amorphous InGaZnO4 of low density (5.24 g/cm³), O atom (bonded to 1 In, 1 Ga and 1 Zn at 1.85 to 2.03 Å), defect-free, quenched sample 1 by r2SCAN with semicore states (remark: such values missed their lab check; a learned potential made the glass) => NQCC C_Q for ¹⁷O 5.85 MHz